Simulation summary

LDA run on Sc4IrCo2 in R-3m, neutral Co-on-Ir antisite, 28-atom cell, from the pure elements (remark: doubtful: it includes the strain energy of another functional's geometry) finished: defect formation energy = 1.47 eV
HSE06 run on monoclinic C4 N4 Pt1 Rb2 in C2/c, no. 15, B_{C} (site 2 of 2), substitution level 1/16 finished: lattice constant a = 7.686 Å, lattice constant b = 11.14 Å, lattice constant c = 11.39 Å, mean distance from the doped site to its nearest neighbour = 1.325 Å, change in volume per atom = 0.067 %
r²SCAN run on monoclinic C4 Mo1 Si3 in Cm, no. 8, (010)-oriented surface, 6.1-Å-thick slab finished: surface energy = 2.18 J/m²
SevenNet-l3i5 (machine-learned potential) run on tetragonal Co-Ni compound Co₂Ni₃ in I4/mmm, no. 139 finished: bulk modulus = 218 GPa
HSE12 run on orthorhombic manganese aluminum germanide (MnAl₂Ge) in Cmcm, no. 63, (001)-oriented surface, 7.9-Å-thick slab finished: density of states within about 0.2 eV of the Fermi level = 0.367 states/eV per atom, spin polarisation near the Fermi level = 2.25 %, largest spin moment on one atom = 3.276 μB
MACE-MPA-0 (machine-learned potential) run on tetragonal strontium magnesium indium germanide (SrMg₂InGe) in I4mm, no. 107, Mg_{In}⁰, 25-atom supercell, elemental reference states finished: defect formation energy = 0.62 eV
AM05 run on tetragonal As4 Mg2 Si1 Sn1 in I4̄, no. 82, In_{Mg} (site 2 of 2), substitution level 1/10 (remark: doubtful: it includes the strain energy of another functional's geometry) finished: substitution energy = 1.33 eV
vdW-DF2 run on orthorhombic barium indium arsenide (BaInAs) in Pnma, no. 62, P_{As}, doped with 25% phosphorus finished: density of states within about 0.4 eV of the Fermi level = 0.210 states/eV per atom
PBE0 run on triclinic Al1 Ga4 N1 P4 in P1, no. 1 (remark: doubtful: it includes the strain energy of another functional's geometry) finished: energy of mixing from Al5NP4 and Ga5NP4 in the I-4 structure = -7.505 meV/atom
PBEsol run on tetragonal Mg-Y-Pt compound MgYPt₂ in P4/mmm, no. 123, (110)-oriented surface, 7.3-Å-thick slab finished: mean distance to the nearest neighbour = 2.753 Å, distance between the film's outermost nuclei = 5.075 Å, shortest distance between two atoms = 2.673 Å
PBEsol+D3 run on Mg3CuO4 in Pm-3m (remark: doubtful: it includes the strain energy of another functional's geometry) finished: energy of formation = -2.27 eV per atom
LDA run on rhombohedral potassium sodium lead bromide (KNaPb₂Br₆) in R3, no. 146, V_{Pb}⁰ (site 2 of 2), cell size N_atoms = 30 finished: net spin moment of the cell = 0.000 μB, largest spin moment on one atom = 0.000 μB
PBEsol run on monoclinic Mn-Zn-Ga compound Mn₃Zn₂Ga₂ in C2/m, no. 12, (100)-oriented surface, 13.4-Å-thick slab finished: density of states within about 0.2 eV of the Fermi level = 0.743 states/eV per atom, spin polarisation near the Fermi level = -26.25 %, largest spin moment on one atom = 2.943 μB
r²SCAN run on ZrTeHI in R3m (remark: doubtful: it includes the strain energy of another functional's geometry) finished: energy of formation = -1.01 eV per atom
r²SCAN run on D03 Fe₃Ge, Na_{Fe} (next to 4 Fe and 4 Ge), substitution level 1/24 finished: density of states within about 0.4 eV of the Fermi level = 0.652 states/eV per atom, spin polarisation near the Fermi level = -48.30 %, net spin moment of the cell = 56.37 μB, largest spin moment on one atom = 2.768 μB
PBEsol run on orthorhombic Ni-Cu-Al-In compound Ni₂Cu₂AlIn₂ in Amm2, no. 38 finished: volume = 13.9 Å³ per atom
LDA run on trigonal Mo3 Se2 Te6 Ti1 in P3m1, no. 156, V_{Mo}⁰ (site 3 of 3), cell size N_atoms = 36 finished: density of states within about 0.4 eV of the Fermi level = 0.516 states/eV per atom
EV93 run on trigonal C1 Hf1 N1 Ta1 in P3m1, no. 156, (112̄0)-oriented surface, 4.6-Å-thick slab finished: work function = 3.47 eV
rMS-RPBEl run on monoclinic hafnium sulfide (Hf₄S) in P2/c, no. 13 finished: density of states within about 0.2 eV of the Fermi level = 0.540 states/eV per atom
r²SCAN run on orthorhombic As2 Ga3 In1 P2 in Pmm2, no. 25, V_{P}⁰ (next to 2 Ga and 2 In), cell size N_atoms = 32 finished: mean outward shift of the defect site's first shell of neighbours = -0.151 Å, largest shift of a host atom = 0.467 Å
PBEsol+DMFT run on Mn13Si3 in Pm-3m finished: largest lasting moment of a d shell in the paramagnet = 2.299 μB, largest instantaneous moment of a d shell = 2.751 μB
PBEsol run on hexagonal scandium zinc antimonide (Sc₆ZnSb₂) in P6̄2m, no. 189, Zn_{Sb}⁰, 27-atom supercell, elemental reference states finished: defect formation energy = 2.22 eV
r²SCAN run on trigonal Ga3 P1 Sb2 in P3m1, no. 156 finished: calculated band gap = 0.00 eV
PBEsol run on SrSiAs2, (110) film, about 10 Å thick (on the ordered crystal's own axes) finished: calculated band gap = 1.11 eV